First-principles data

## GaN (2H polytype, 20 µm layer, dopant conc. 3.7E+15 cm⁻³)
VASP (mBJ) results
reverse breakdown voltage VBR: 3490 V
E_max at breakdown: 2.47 MV/cm